Relaxed structures from a DFT study of Ca on Al's site at the threading mixed (a+c) dislocation in AlN (P63mc)

They can include metastable forms and reference structures, such as a clean host or a free molecule. Learned potentials proposed many of the starting structures, and made any amorphous part.

The defect in the dipole's cell (Al335CaN336, net moment 1 μB), relaxed in r2SCAN:
672
Lattice="18.421 -18.8895 1.8583 18.7425 18.8895 -2.6399 0 0 9.9566" pbc="T T T"
N 13.56 11.796 -1.683
N 16.72 11.744 -1.45
N 22.9 11.657 -1.541
Al 27.486 7.238 -1.412
N 19.841 11.698 -1.413
Al 25.939 9.856 -1.27
N 21.574 14.376 -1.265
N 15.35 14.503 -1.261
N 18.497 14.419 -1.208
Al 26.066 4.582 -1.052
Al 24.434 7.21 -1.083
Al 13.504 9.938 -1.146
Al 15.114 7.203 -0.995
Al 22.878 9.873 -0.997
Al 24.467 12.521 -1.015
N 20.403 17.1 -0.953
Al 18.261 7.214 -0.882
Al 21.367 7.203 -0.911
Al 16.661 9.919 -0.929
Al 19.791 9.894 -0.883
Al 15.158 12.652 -0.89
N 17.322 17.158 -0.925
Al 27.893 2.033 -0.778
Al 16.834 4.515 -0.799
Al 19.956 4.519 -0.773
Al 23.033 4.522 -0.849
Al 18.312 12.598 -0.769
Al 21.415 12.57 -0.81
Al 31.412 1.255 -0.657
Al 24.839 1.855 -0.688
Al 34.514 1.009 -0.614
Al 18.677 1.82 -0.585
Al 21.762 1.821 -0.615
Al 20.092 15.286 -0.551
Al 29.592 -0.488 -0.542
Al 16.988 15.336 -0.55
Al 26.648 -0.794 -0.423
N 31.873 4.682 -0.303
Al 18.918 18.012 -0.247
Al 9.444 0.453 -0.07
Al 33.415 3.714 -0.086
N 7.097 4.411 -0.012
Al 28.559 -3.381 0.075
Al 6.559 0.778 0.061
Al 3.505 0.868 0.075
Al 13.178 -3.683 0.232
N 30.457 -4.175 0.278
N 28.976 4.649 0.323
N 8.834 7.09 0.302
Al 5.433 3.536 0.394
N 10.403 9.898 0.449
N 10.378 4.266 0.483
N 27.437 7.253 0.467
Al 30.379 -6.155 0.586
N 8.723 -4.668 0.635
Al 8.623 3.432 0.605
N 25.899 9.883 0.614
Al 11.768 -6.374 0.708
Al 30.548 3.891 0.727
Al 7.194 6.203 0.701
N 11.967 7.112 0.656
N 7.176 -7.276 0.793
N 26.051 4.561 0.828
N 24.413 7.212 0.803
N 13.529 9.932 0.771
Al 29.015 6.406 0.884
N 15.13 7.189 0.917
N 22.853 9.889 0.894
N 24.416 12.561 0.872
Al 10.257 -9.021 0.975
Al 10.277 -3.875 1
N 32.661 -1.57 0.974
N 13.679 4.41 0.964
N 23.041 4.51 1.043
Al 10.364 6.121 1.045
N 18.271 7.209 1.022
N 21.365 7.202 0.984
Al 27.472 9.009 1.039
N 16.67 9.926 0.979
N 19.784 9.905 1.016
N 15.171 12.67 1.017
N 27.94 1.957 1.105
N 16.855 4.495 1.108
N 19.972 4.507 1.126
N 18.297 12.62 1.133
N 21.38 12.597 1.086
Al 8.748 -6.416 1.204
N 5.83 -4.577 1.173
Al 32.247 -3.398 1.162
N 31.433 1.381 1.239
N 24.864 1.827 1.209
Al 11.939 8.968 1.2
N 29.564 -0.53 1.332
N 34.51 1.042 1.289
N 12.501 1.611 1.328
N 15.604 1.763 1.31
N 18.698 1.802 1.316
N 21.785 1.803 1.286
Al 25.981 6.348 1.304
N 20.038 15.323 1.346
N 16.939 15.361 1.349
Al 27.62 3.747 1.384
Al 13.558 6.257 1.42
Al 24.41 8.985 1.371
Al 13.539 11.759 1.382
N 7.799 -1.971 1.502
N 20.514 -0.906 1.517
N 23.595 -0.898 1.491
N 26.657 -0.832 1.468
Al 12.16 3.44 1.54
Al 22.927 6.307 1.541
Al 15.082 9.017 1.47
Al 22.917 11.651 1.548
N 4.735 -1.837 1.615
N 11.32 -1.333 1.632
N 14.35 -0.995 1.632
N 17.433 -0.917 1.561
Al 34.283 -0.791 1.649
Al 24.611 3.636 1.63
Al 16.716 6.313 1.6
Al 19.839 6.312 1.635
Al 18.226 9.012 1.592
Al 21.335 8.989 1.558
Al 16.704 11.723 1.626
N 22.326 -14.389 1.716
N 19.212 -14.336 1.734
Al 7.391 -3.751 1.733
N 19.232 -3.613 1.742
N 22.325 -3.616 1.71
N 25.449 -3.593 1.748
Al 15.321 3.583 1.716
Al 21.546 3.612 1.744
Al 19.838 11.684 1.667
Al 15.293 14.46 1.74
N 18.867 18.052 1.651
Al 31.32 -0.508 1.773
N 9.416 0.483 1.793
Al 18.449 3.614 1.771
N 33.388 3.787 1.784
Al 21.559 14.355 1.817
N 16.155 -14.267 1.891
N 20.931 -11.688 1.872
N 24.078 -11.74 1.929
N 22.544 -9.023 1.926
N 20.931 -6.318 1.863
N 24.055 -6.326 1.893
N 16.169 -3.634 1.858
Al 23.366 0.919 1.919
Al 26.468 1.004 1.854
Al 29.583 1.392 1.907
Al 18.47 14.391 1.851
Al 18.854 -17.973 1.966
N 17.835 -11.645 1.973
N 19.427 -8.993 1.954
N 25.688 -9.036 2.046
N 17.838 -6.309 1.954
Al 4.406 -3.645 1.992
N 28.625 -3.471 1.954
N 6.565 0.816 1.95
Al 14.126 0.835 2.007
N 3.519 0.896 1.972
Al 17.194 0.898 1.985
Al 20.277 0.907 1.963
Al 33.043 2.005 2.042
N 16.341 -8.98 2.128
N 27.207 -6.282 2.055
N 13.152 -3.759 2.099
Al 17.296 17.123 2.143
Al 20.376 17.073 2.121
Al 20.736 -15.295 2.222
N 14.768 -11.607 2.247
N 14.777 -6.342 2.181
Al 19.01 -1.802 2.197
Al 22.09 -1.799 2.162
Al 25.18 -1.763 2.159
Al 28.282 -1.594 2.16
Al 11.175 0.522 2.178
Al 17.669 -15.25 2.306
Al 15.943 -1.824 2.277
Al 9.489 -1.486 2.335
Al 6.351 -1.019 2.286
N 5.453 3.569 2.3
Al 22.473 -12.619 2.426
N 13.267 -8.974 2.447
Al 17.733 -4.507 2.445
Al 20.8 -4.508 2.361
Al 23.907 -4.501 2.368
Al 12.899 -1.969 2.394
Al 3.254 -0.924 2.35
Al 19.374 -12.579 2.454
Al 20.979 -9.904 2.508
Al 24.099 -9.934 2.549
Al 19.4 -7.201 2.517
Al 22.498 -7.214 2.481
N 30.414 -6.18 2.495
Al 27.055 -4.447 2.485
N 8.637 3.436 2.496
N 30.414 3.71 2.495
Al 16.319 -12.533 2.644
Al 17.899 -9.879 2.617
Al 25.635 -7.205 2.58
N 11.717 -6.344 2.586
Al 14.717 -4.553 2.65
N 7.218 6.217 2.61
N 11.726 -11.597 2.666
Al 27.24 -9.958 2.743
Al 16.342 -7.203 2.688
Al 8.196 1.593 2.654
Al 5.116 1.741 2.664
Al 2.036 1.802 2.672
N 10.149 -3.661 2.771
Al 31.96 4.608 2.81
N 28.958 6.365 2.764
Al 14.84 -9.854 2.878
N 10.206 -8.996 2.856
Al 28.785 -7.148 2.855
N 27.426 8.982 2.922
Al 13.297 -12.479 3.038
Al 13.297 -7.209 3.008
N 10.418 6.12 2.967
N 8.692 -6.362 3.083
Al 11.707 -4.555 3.102
N 32.18 -3.451 3.062
Al 7.098 4.37 3.051
N 11.974 8.956 3.118
Al 30.476 -4.374 3.155
N 27.523 3.674 3.249
N 25.929 6.315 3.19
Al 11.789 -9.853 3.264
N 13.587 6.241 3.331
N 24.374 8.968 3.26
N 13.567 11.784 3.281
N 12.143 3.448 3.433
Al 29.088 4.621 3.441
N 22.889 6.284 3.435
Al 8.8 7.075 3.363
N 15.102 9.017 3.379
N 22.902 11.656 3.437
Al 10.265 -7.249 3.45
N 34.232 -0.77 3.537
N 24.547 3.598 3.521
N 16.714 6.3 3.505
N 19.816 6.296 3.534
N 18.225 9.014 3.495
N 21.318 8.983 3.454
Al 10.358 9.88 3.521
N 16.718 11.75 3.535
N 7.29 -3.665 3.598
N 31.291 -0.546 3.647
N 15.3 3.561 3.622
N 21.499 3.582 3.643
Al 10.421 4.294 3.567
Al 27.486 7.237 3.566
N 19.844 11.695 3.566
N 18.416 3.589 3.675
Al 11.95 7.122 3.717
Al 25.94 9.856 3.708
N 21.583 14.375 3.71
N 15.4 14.525 3.674
Al 8.842 -4.626 3.753
N 23.315 0.883 3.82
N 26.415 0.964 3.754
N 29.531 1.314 3.795
Al 13.505 9.94 3.844
N 18.526 14.414 3.754
N 18.862 -17.947 3.867
Al 7.224 -7.259 3.891
N 4.337 -3.598 3.883
N 14.099 0.799 3.903
N 17.157 0.865 3.884
N 20.231 0.874 3.863
N 33.023 2.045 3.922
Al 26.064 4.582 3.925
Al 24.434 7.21 3.895
N 28.215 -1.668 4.036
Al 32.628 -1.674 4.009
Al 13.655 4.453 4.026
Al 15.114 7.203 3.984
Al 22.878 9.872 3.981
Al 24.468 12.521 3.963
N 20.408 17.1 4.023
N 20.749 -15.271 4.124
N 18.964 -1.836 4.096
N 22.043 -1.833 4.062
N 25.132 -1.799 4.058
N 11.155 0.552 4.052
Al 23.031 4.523 4.128
Al 18.26 7.215 4.096
Al 21.367 7.203 4.067
Al 16.658 9.921 4.05
Al 19.792 9.893 4.095
Al 15.147 12.663 4.086
N 17.33 17.166 4.054
N 17.67 -15.223 4.2
N 15.9 -1.864 4.173
N 9.431 -1.382 4.237
N 6.291 -0.964 4.188
N 3.196 -0.878 4.249
Al 27.886 2.029 4.195
Al 16.834 4.515 4.179
Al 19.955 4.52 4.205
Al 18.318 12.596 4.208
Al 21.418 12.569 4.167
N 19.37 -12.562 4.35
N 22.482 -12.599 4.328
Al 5.844 -4.599 4.271
N 17.685 -4.537 4.338
N 20.758 -4.533 4.259
N 23.864 -4.528 4.269
N 12.879 -2.025 4.272
Al 34.491 0.986 4.348
Al 31.399 1.237 4.314
Al 24.832 1.859 4.286
N 20.97 -9.899 4.407
N 19.37 -7.212 4.412
N 22.48 -7.226 4.383
N 26.99 -4.479 4.365
Al 12.502 1.678 4.399
Al 15.587 1.794 4.385
Al 18.675 1.82 4.393
Al 21.758 1.822 4.363
Al 17.07 15.339 4.439
Al 20.112 15.285 4.426
N 16.3 -12.512 4.53
N 17.874 -9.874 4.508
N 24.105 -9.933 4.456
N 25.63 -7.224 4.491
N 14.652 -4.589 4.533
Al 29.561 -0.505 4.452
N 8.144 1.657 4.544
Al 17.38 -17.033 4.591
N 16.297 -7.218 4.577
Al 7.746 -2.045 4.601
Al 17.414 -0.893 4.639
Al 20.489 -0.888 4.595
Al 23.561 -0.876 4.571
Al 26.616 -0.785 4.551
N 1.989 1.843 4.571
N 5.073 1.788 4.563
N 27.258 -9.978 4.659
Al 4.705 -1.868 4.693
Al 11.291 -1.213 4.727
Al 14.335 -0.952 4.708
N 31.874 4.678 4.674
Al 18.934 18.019 4.734
Al 19.247 -14.371 4.816
Al 22.346 -14.419 4.79
N 14.799 -9.863 4.764
N 28.781 -7.198 4.757
Al 19.214 -3.596 4.822
Al 22.29 -3.601 4.786
Al 25.385 -3.571 4.826
N 13.25 -12.501 4.916
N 13.238 -7.238 4.892
Al 20.92 -6.307 4.941
Al 16.166 -3.608 4.944
Al 9.443 0.452 4.909
Al 33.413 3.704 4.89
Al 16.213 -14.308 4.984
Al 24.071 -11.753 4.998
Al 20.945 -11.701 4.951
Al 19.437 -8.992 5.035
Al 22.536 -9.022 5
Al 17.842 -6.297 5.038
Al 24.028 -6.311 4.965
N 11.621 -4.636 4.97
N 30.129 -4.405 4.958
Al 28.474 -3.458 4.967
Al 6.556 0.777 5.039
N 7.095 4.408 4.966
Al 17.87 -11.659 5.06
N 11.741 -9.878 5.145
Al 25.665 -9.037 5.113
Al 27.163 -6.258 5.128
Al 3.5 0.867 5.052
Al 16.368 -8.979 5.217
Al 13.178 -3.683 5.211
Al 14.823 -11.63 5.341
N 10.207 -7.281 5.329
Al 14.798 -6.322 5.276
N 28.981 4.648 5.302
N 8.829 7.083 5.281
Al 5.431 3.535 5.372
N 27.438 7.253 5.446
N 10.381 9.87 5.437
Al 13.311 -8.986 5.541
Al 30.309 -6.219 5.515
N 10.378 4.264 5.461
N 8.725 -4.668 5.613
Al 8.622 3.431 5.583
N 11.967 7.106 5.634
N 25.899 9.882 5.593
Al 11.768 -6.374 5.686
Al 30.552 3.882 5.705
Al 7.191 6.199 5.68
Al 11.787 -11.624 5.764
N 7.177 -7.277 5.771
N 26.05 4.565 5.805
N 24.413 7.213 5.781
N 13.542 9.915 5.758
N 32.693 -1.496 5.924
N 13.679 4.408 5.943
Al 29.017 6.406 5.862
N 15.134 7.184 5.896
N 22.853 9.889 5.872
N 24.418 12.561 5.85
Al 10.257 -9.021 5.953
Al 10.278 -3.874 5.978
N 23.037 4.514 6.02
Al 10.363 6.119 6.022
N 18.271 7.209 6
N 21.365 7.202 5.962
Al 27.473 9.009 6.017
N 16.671 9.925 5.957
N 19.784 9.904 5.994
N 15.165 12.692 5.996
N 27.934 1.964 6.079
N 16.855 4.493 6.087
N 19.971 4.507 6.105
N 18.301 12.622 6.111
N 21.382 12.597 6.064
Al 8.748 -6.416 6.182
N 5.834 -4.577 6.15
N 31.427 1.396 6.21
N 24.849 1.844 6.185
Al 11.939 8.965 6.173
N 29.551 -0.524 6.328
N 34.516 1.069 6.254
N 12.501 1.611 6.306
N 15.603 1.763 6.289
N 18.695 1.802 6.295
N 21.778 1.806 6.264
Al 25.981 6.35 6.282
Al 24.411 8.986 6.35
Al 13.502 11.768 6.339
N 20.058 15.323 6.325
N 17.004 15.365 6.336
Al 32.667 -3.239 6.38
N 26.591 -0.77 6.438
Al 27.62 3.754 6.357
Al 13.559 6.256 6.398
Al 15.085 9.013 6.448
N 17.332 -16.995 6.486
N 7.8 -1.97 6.48
N 17.429 -0.917 6.539
N 20.505 -0.905 6.496
N 23.57 -0.891 6.469
Al 12.159 3.439 6.518
Al 22.926 6.309 6.519
Al 21.336 8.989 6.537
Al 22.918 11.65 6.526
N 4.737 -1.836 6.593
N 11.319 -1.334 6.609
N 14.348 -0.995 6.61
Al 34.322 -0.74 6.638
Al 24.606 3.645 6.609
Al 16.717 6.312 6.578
Al 19.839 6.312 6.613
Al 18.226 9.012 6.57
Al 16.699 11.725 6.595
Al 19.84 11.682 6.645
N 18.889 18.059 6.629
N 22.323 -14.391 6.694
N 19.208 -14.34 6.712
Al 7.394 -3.751 6.711
N 19.222 -3.614 6.721
N 22.294 -3.617 6.689
N 25.353 -3.586 6.728
Al 15.32 3.582 6.694
Al 21.544 3.614 6.723
N 20.925 -6.32 6.842
N 16.165 -3.634 6.836
N 28.268 -3.319 6.761
Al 31.317 -0.482 6.752
N 9.416 0.484 6.772
Al 26.448 1.036 6.836
Al 18.448 3.614 6.75
N 33.387 3.793 6.761
Al 18.504 14.386 6.848
Al 21.571 14.353 6.798
Al 15.379 14.461 6.802
Al 18.844 -17.977 6.942
N 16.152 -14.272 6.869
N 20.929 -11.69 6.85
N 24.076 -11.742 6.908
N 19.424 -8.995 6.932
N 22.54 -9.026 6.904
N 17.835 -6.31 6.933
N 24.041 -6.327 6.872
N 6.565 0.817 6.929
Al 20.273 0.908 6.941
Al 23.359 0.925 6.897
Al 29.576 1.405 6.886
N 17.833 -11.647 6.951
N 25.684 -9.036 7.024
N 27.19 -6.255 7.044
Al 4.413 -3.645 6.97
Al 14.126 0.834 6.986
N 3.52 0.897 6.95
Al 17.192 0.898 6.963
Al 33.044 2.014 7.024
N 16.34 -8.981 7.106
N 13.15 -3.759 7.077
Al 22.077 -1.799 7.141
Al 25.154 -1.754 7.129
Al 28.184 -1.56 7.09
Al 17.326 17.132 7.13
Al 20.39 17.074 7.103
Al 20.733 -15.297 7.2
N 14.768 -11.609 7.225
N 14.776 -6.342 7.16
Al 19.004 -1.802 7.176
Al 11.175 0.522 7.155
Al 17.664 -15.257 7.281
Al 20.784 -4.51 7.341
Al 23.866 -4.504 7.35
Al 15.94 -1.824 7.256
Al 9.489 -1.486 7.314
Al 6.353 -1.018 7.264
Al 3.259 -0.923 7.328
N 5.454 3.571 7.279
Al 19.372 -12.582 7.432
Al 22.471 -12.62 7.404
N 13.267 -8.974 7.425
N 30.391 -6.346 7.398
Al 17.727 -4.508 7.424
Al 26.977 -4.39 7.438
Al 12.898 -1.97 7.372
Al 20.977 -9.906 7.486
Al 24.097 -9.935 7.527
Al 19.396 -7.203 7.495
Al 22.491 -7.219 7.459
N 8.637 3.437 7.474
N 30.414 3.713 7.475
Al 16.317 -12.537 7.622
N 11.727 -11.597 7.643
Al 17.897 -9.881 7.595
Al 25.631 -7.2 7.552
N 11.717 -6.344 7.565
Al 14.714 -4.553 7.628
Al 8.196 1.594 7.632
Al 5.117 1.743 7.643
N 7.22 6.222 7.59
Al 27.23 -9.968 7.728
Al 16.341 -7.205 7.667
Ca 30.212 -4.09 7.682
N 10.149 -3.661 7.749
Al 2.039 1.804 7.651
N 28.958 6.366 7.742
N 10.207 -8.996 7.834
Al 28.791 -7.167 7.824
Al 31.959 4.612 7.789
Al 14.839 -9.856 7.856
N 10.418 6.123 7.945
N 27.425 8.982 7.901
Al 13.297 -12.483 8.016
Al 13.296 -7.21 7.987
Al 7.1 4.374 8.03
N 8.692 -6.362 8.061
Al 11.706 -4.556 8.081
N 11.975 8.96 8.092
Al 11.79 -9.854 8.242
N 32.438 -3.286 8.167
N 27.524 3.674 8.225
N 25.929 6.315 8.168
N 24.374 8.969 8.238
N 13.586 6.243 8.309
Al 8.805 7.084 8.343
Al 10.266 -7.249 8.428
N 12.143 3.449 8.411
Al 29.087 4.623 8.418
N 22.889 6.283 8.414
N 15.103 9.018 8.359
N 21.318 8.983 8.433
N 34.288 -0.717 8.525
N 24.55 3.597 8.502
Al 10.42 4.296 8.545
N 16.714 6.3 8.484
N 19.817 6.295 8.513
N 18.226 9.012 8.473
Al 10.378 9.906 8.494
N 7.292 -3.665 8.576
N 31.329 -0.521 8.62
N 15.3 3.562 8.601
N 21.501 3.582 8.622
Al 8.844 -4.627 8.731
N 26.428 0.962 8.743
N 18.417 3.588 8.654
Al 11.949 7.126 8.694
N 18.864 -17.942 8.843
N 20.235 0.874 8.843
N 23.322 0.883 8.8
N 29.541 1.327 8.775
Al 7.225 -7.259 8.869
N 4.343 -3.598 8.861
N 14.1 0.799 8.881
N 17.159 0.865 8.863
N 33.037 2.058 8.905
N 22.054 -1.832 9.043
N 25.157 -1.794 9.038
N 28.267 -1.679 9.024
Al 32.707 -1.598 9.034
N 11.157 0.552 9.03
Al 13.655 4.454 9.003
N 20.75 -15.268 9.102
N 18.969 -1.836 9.075
N 17.672 -15.216 9.176
Al 5.848 -4.6 9.249
N 20.769 -4.531 9.241
N 15.902 -1.864 9.152
N 9.433 -1.382 9.216
N 6.295 -0.963 9.166
N 3.205 -0.877 9.227
N 19.371 -12.559 9.328
N 22.484 -12.596 9.306
N 17.689 -4.536 9.317
N 23.895 -4.523 9.259
N 12.88 -2.025 9.25
N 20.972 -9.897 9.385
N 24.109 -9.927 9.435
N 19.373 -7.211 9.391
N 22.487 -7.223 9.363
N 27.108 -4.434 9.384
Al 12.503 1.678 9.376
Al 15.588 1.794 9.364
N 16.3 -12.51 9.508
N 17.875 -9.872 9.487
N 25.649 -7.208 9.468
N 14.654 -4.589 9.512
Al 23.576 -0.876 9.549
N 8.146 1.658 9.523
N 1.996 1.846 9.55
N 5.077 1.789 9.541
Al 17.387 -17.022 9.57
N 27.266 -9.961 9.645
N 16.298 -7.217 9.555
Al 7.748 -2.045 9.58
Al 17.417 -0.894 9.617
Al 20.495 -0.889 9.574
N 14.799 -9.861 9.742
Al 4.71 -1.868 9.672
Al 11.292 -1.212 9.706
Al 14.337 -0.952 9.686
Al 19.249 -14.368 9.795
Al 22.347 -14.417 9.769
N 28.837 -7.131 9.76
Al 19.22 -3.596 9.801
Al 22.305 -3.599 9.767
Al 25.425 -3.56 9.803
N 13.25 -12.498 9.894
Al 20.946 -11.699 9.929
N 13.239 -7.237 9.87
Al 20.924 -6.306 9.92
Al 24.038 -6.31 9.945
N 11.621 -4.635 9.949
Al 16.168 -3.608 9.922
Al 16.214 -14.305 9.962
Al 17.87 -11.658 10.038
Al 24.073 -11.749 9.977
Al 19.438 -8.99 10.014
Al 22.539 -9.019 9.98
Al 17.844 -6.296 10.017
N 11.741 -9.877 10.124
Al 25.669 -9.028 10.093
Al 27.188 -6.251 10.104
Al 16.369 -8.978 10.196
Al 14.823 -11.628 10.319
N 10.207 -7.28 10.307
Al 14.798 -6.322 10.254
Al 13.311 -8.985 10.52
Al 11.786 -11.623 10.743
N 17.347 -16.981 11.467
